According to HSE06, Zn8Se7S (F-43m) has a calculated band gap with spin-orbit coupling of 2.34 eV. At the r2SCAN level, the (0001) surface of MgIn2GeO6 (R3) shows a surface energy of 1.30 J/m2. According to r2SCAN, the (101) surface of Cu2GeS3 (Imm2) has a surface energy of 0.37 J/m2. At the r2SCAN level, the (010) surface of HfTi12Sn3O32 (C2) shows a surface energy of 1.32 J/m2. At the r2SCAN level, Zr3Ir2Zn (Pmma) shows a density of 11.09 g/cm³, an energy above competing phases of 66 meV/atom, a cohesive energy of 6.19 eV/atom and a states at Fermi level of 0.39 per eV per atom. According to r²SCAN+D4, GeNb3Te6 (Pnma) has an energy of formation of -0.55 eV/atom. According to r2SCAN, a Ta2PtBe2(001) slab (P4/mbm) has a surface energy of 3.14 J/m2. According to RPA, on RPBE's structures, the (001) surface of IrPd2Be3 (P4/mmm) has an adsorption energy of H in the RPA of -0.18 eV, an adsorption energy of CO in the RPA of -0.98 eV and an adsorption energy of H less that of CO in the RPA of 0.79 eV. At the HSE06+D3 level, Na2SnSe3 (P2_1/c) shows a calculated band gap of 2.38 eV. At the r²SCAN+rVV10 level, Bi7NbSb24S48 (Cm) (remark: the magnetic order is undecided) shows a net moment of 0.01 μB/atom. According to r2SCAN, Hf3TiN2 (Amm2) (remark: −2.91 eV on another face) has an adsorption energy of F by r2SCAN of -3.524 eV. At the r²SCAN+U level, a Sr2Cu(BO3)2(12-2) slab (P2_1/c) shows a surface energy of 0.87 J/m2.